{"formula": "(11-20) In2PSb surface", "sg": "R3m", "case": "4.4 Å film", "xc": "DFT-PBEsol", "electron affinity [eV]": 3.6}
{"formula": "tungsten telluride (WTe2)", "case": "Se substituting for Te in a sheet, 1 in 24", "xc": "DFT-PBEsol", "electron affinity [eV]": 3.6}
{"formula": "(11-20) InGa2PAs2 surface", "sg": "P3m1", "case": "4.1 Å film", "xc": "DFT-PBE", "electron affinity [eV]": 3.7}
{"formula": "Zr2MoWTe16", "sg": "I422", "xc": "DFT-PBEsol", "heat of formation [eV per atom]": -0.3}
{"formula": "VMnP", "sg": "P4/nmm", "xc": "DFT-PBE", "a-axis lattice constant [Å]": 3.462, "unit cell dimension c [Å]": 6.063, "crystallographic density Dx [g/cm^3]": 6.255, "mean nearest-neighbour (NN) spacing [Å]": 2.363, "shortest interatomic distance [Å]": 2.344}
{"formula": "AuCuSn2", "sg": "P-3m1", "xc": "PET-MAD-S 1.6 (machine-learned potential)", "lowest optical phonon frequency at Γ (imaginary shown as negative) [cm^-1]": 69.99}
{"formula": "(0 1 0) CoNiSi2 surface", "sg": "Pmn2_1", "case": "15.5 Å film", "xc": "DFT-PBEsol", "DOS within ~0.2 eV of EF [states/eV per atom]": 0.570}
{"formula": "B2 CoFe", "sg": "Pm-3m", "case": "Ru substituting for Co, 6.25% Ru", "xc": "DFT-PBE", "remark": "doubtful", "DOS within ~0.4 eV of EF [states/eV per atom]": 0.723, "spin polarisation near the Fermi level [%]": -49.17}